{"formula": "SbTe2", "sg": "C2/m", "case": "lattice parameters set to AsTe2 values", "xc": "TASK", "computed band gap E_g [eV]": 0.00}
{"formula": "BiF3", "sg": "P63/mmc", "case": "at 7.5 GPa", "xc": "HSE06", "computed band gap E_g [eV]": 6.99}
{"formula": "AgCo7", "sg": "P-6m2", "case": "uniaxial [11-20] strain of -1.2%", "xc": "PBEsol+DMFT", "computed band gap E_g [eV]": 0.00}
{"formula": "PdPb", "sg": "Cmcm", "xc": "r2SCAN", "computed band gap E_g [eV]": 0.00}
{"formula": "ScNiBi2", "sg": "P4/nmm", "case": "at 2 GPa", "xc": "PBEsol", "computed band gap E_g [eV]": 0.00}
{"formula": "Al2CaCd2Mg", "sg": "P-3m1", "case": "lattice parameters set to CaMgZn2Al2 values", "xc": "r2SCAN", "computed band gap E_g [eV]": 0.00}
{"formula": "GeInS3", "sg": "C2/m", "case": "0.5 GPa", "xc": "GW (G₀W₀@HSE06)", "computed band gap E_g [eV]": 2.04}
{"formula": "AsFe8P2Sb5", "sg": "Cm", "xc": "HISS", "computed band gap E_g [eV]": 0.00}
{"formula": "Fe4IrTi", "sg": "F-43m", "case": "uniaxial [001] strain of -2.4%", "xc": "r2SCAN", "remark": "doubtful", "computed band gap E_g [eV]": 0.00}
{"formula": "Al2P2Sr", "sg": "P6_3/mmc", "xc": "PBEsol", "remark": "doubtful: the gap is so narrow that the bands may be crossed or inverted", "computed band gap E_g [eV]": 0.04}
{"formula": "C2H3AuClN", "sg": "P2_1/m", "xc": "rVV10", "computed band gap E_g [eV]": 3.20}
{"formula": "Cu4MoPt5", "sg": "P4/mmm", "case": "(001) biaxial strain, ε = +2%", "xc": "PBEsol", "computed band gap E_g [eV]": 0.00}
{"formula": "AuCoNa2O4", "sg": "Pm", "xc": "r2SCANh", "computed band gap E_g [eV]": 3.17}
{"formula": "BaSr3O8", "sg": "Pmm2", "case": "+2.25% shear strain between [001] and [100]", "xc": "evGW0@r2SCAN", "computed band gap E_g [eV]": 5.37}
{"formula": "Cd2Mg2S3Se", "sg": "P4/mmm", "xc": "HSE06", "computed band gap E_g [eV]": 0.89}
{"formula": "CuGaSTe", "sg": "Cc", "xc": "B3PW91", "computed band gap E_g [eV]": 1.92}
{"formula": "ordered W0.75Mo0.25O3", "sg": "Pmm2", "xc": "HSE06@PBE", "computed band gap E_g [eV]": 1.99}
{"formula": "B3AlP3As", "sg": "Pmm2", "xc": "HSE06", "computed band gap E_g [eV]": 0.74}
{"formula": "PbHgSeTe", "sg": "P4mm", "case": "on the lattice of PbSnSeTe", "xc": "LDA", "computed band gap E_g [eV]": 0.00}
{"formula": "Sc5Co4Pd", "sg": "P4/mmm", "xc": "PBEsol+DMFT", "computed band gap E_g [eV]": 0.00}
{"formula": "Ag5Pd4", "sg": "Immm", "case": "+3% (100) biaxial strain, out-of-plane dimension fixed", "xc": "r2SCAN+D3(BJ)-ATM", "computed band gap E_g [eV]": 0.00}
{"formula": "Cr2HfN5Ti2", "sg": "R-3m", "xc": "HSEsol", "remark": "not the ground state", "computed band gap E_g [eV]": 0.00}
{"formula": "CaRhSe3", "sg": "Cmcm", "case": "+2% (001) biaxial strain, out-of-plane dimension fixed", "xc": "r2SCAN", "computed band gap E_g [eV]": 0.00}
{"formula": "ordered CdTe0.75Se0.25", "sg": "P-43m", "case": "(001) biaxial strain, ε = +1.6%", "xc": "B3LYP", "computed band gap E_g [eV]": 1.55}